First-principles data

## Mn6CoRu in Cmmm
r2SCAN results
volume: 13.5 Å³ per atom

## Lu2CSe in R-3m
HSE06 results
theoretical band gap: 0.19 eV